Simulation summary

Within HISS, the Pt-Ag-Zn compound Pt6Ag2Zn (Fmmm) is found to have a density of states within about 0.4 eV of the Fermi level of 0.488 states/eV per atom.
Within DFT (LDA), Ge substituting for Ga in Ba-Pt-Ga compound Ba2Pt3Ga (Pmm2) (1 in 4) is found to have a density of states within about 0.4 eV of the Fermi level of 0.504 states/eV per atom.
La3Pd2Au3 (Cmcm) was studied in r2SCAN-L, where its density of states within about 0.4 eV of the Fermi level equals 0.564 states/eV per atom.
the Ta-V-Pt compound TaV3Pt4 (Fmm2) was studied in DFT-HSE06, where its density of states within about 0.4 eV of the Fermi level equals 0.608 states/eV per atom and its energy of mixing from VPt and TaPt in the Pmma structure equals -19.46 meV/atom.
Within r2SCAN+D3(BJ), a neutral O vacancy (next to 3 Y and 1 Zr) in yttrium zirconium oxide Y6ZrO12 (R-3) (38-atom cell) is found to have a density of states within about 0.4 eV of the Fermi level of 0.632 states/eV per atom.
Hf substituting for Ti in titanium iron carbide TiFe3C (Pm-3m) (1 in 8) was studied in DFT-r2SCAN, where its density of states within about 0.4 eV of the Fermi level equals 0.544 states/eV per atom.
Within HISS, a neutral Al vacancy (site 1 of 3) in TiRh6Al5 (Cmmm) (36-atom cell) is found to have a density of states within about 0.4 eV of the Fermi level of 0.192 states/eV per atom.
Within DFT (LDA), the Ti-Ga compound Ti5Ga11 (P4mm) is found to have a density of states within about 0.4 eV of the Fermi level of 0.424 states/eV per atom.